Calculated properties

compound; system; method; remark; result
a regular Si-O bond near the interface of orthorhombic HfO2(100) on amorphous SiO2; 0.6 Å into the amorphous SiO2 from interface 1, total charge 0, reaction: Si-O + H2 → Si-H + H-O; r2SCAN meta-GGA; "one path at one site in one model; may include a change elsewhere in the stack; not checked against measurements"; "initial-state energy on the reaction path, measured from the bare neutral site and isolated H2 -0.07 eV; relative energy of the transition state (zero: separated neutral site and H2 gas molecule) 2.76 eV; E_FS − E(site⁰) − E(H2, gas) 2.19 eV"
an O vacancy near the interface of amorphous Al2O3 on SnO(001); 2.7 Å into the amorphous Al2O3 from interface 1, total charge 0, reaction: the O vacancy + H2 → 2 H on its cations; HISS; "one path at one site in one model; not checked against measurements"; "initial-state energy on the reaction path, measured from the bare neutral site and isolated H2 0.03 eV; relative energy of the transition state (zero: separated neutral site and H2 gas molecule) 0.54 eV"
an O vacancy near the interface of orthorhombic Hf0.5Zr0.5O2(100) on amorphous Al2O3; 5.9 Å into the orthorhombic Hf0.5Zr0.5O2 from interface 1, total charge 0, reaction: among the atoms of the O vacancy + H2, a step that breaks Zr-H and Hf-H and forms Hf-H; HSE06 hybrid DFT; "one path at one site in one model; the start was held apart, and is no minimum; not checked against measurements"; initial-state energy on the reaction path, measured from the bare neutral site and isolated H2 -0.26 eV
regular In-O bond near the interface of Al2O3 on In-terminated InP(001); 0.5 Å into the amorphous Al2O3 from interface 1, the upper cation-terminated (001) face of InP against Al2O3, total charge 0, reaction: In-O + H2 → In-H + H-O; r2SCAN+rVV10; "one path at one site in one model; the bonds that change differ from those named; may include a change elsewhere in the stack; not checked against measurements"; "initial-state energy on the reaction path, measured from the bare neutral site and isolated H2 0.46 eV; relative energy of the transition state (zero: separated neutral site and H2 gas molecule) 0.74 eV"